Computed values

Calculations on Al5PAs3Sb (R3m) with DFT (PBEsol) yield a hole effective mass (harmonic mean over directions) of 0.275 m0, a modulus of rigidity (Hill average) of 37.69 GPa, a VRH Young's modulus of 95.77 GPa, a C$_{11}$ of 126.6 GPa and a C$_{12}$ of 43.85 GPa.
With rev-vdW-DF2, we obtain for AlGeSe (R$\bar{3}$m, no. 166) a hole effective mass (harmonic mean over directions) of 0.154 m0, a modulus of rigidity (Hill average) of 18.78 GPa, a VRH Young's modulus of 47.72 GPa, a C$_{11}$ of 100.3 GPa and a C$_{12}$ of 27.95 GPa.